Compound & Symmetry & Functional & Raman scattering efficiency of the strongest peak above 50 cm⁻¹ (HSE06) [10⁻⁹ per cm and steradian] & sum of HSE06 scattering efficiencies of all Raman peaks above 50 cm⁻¹ excluding longitudinal optical phonons [10⁻⁹ per cm and steradian] & HSE06 area fraction of the strongest peak in the Raman spectrum [%] & HSE06 maximum zone-center phonon frequency without the non-analytical term correction [cm^-1] \\
\hline
Be₂GeSiN₄ & Pmn2₁, no. 31 & HSE06 & 60.7 & 327.1 & 19 & 964 \\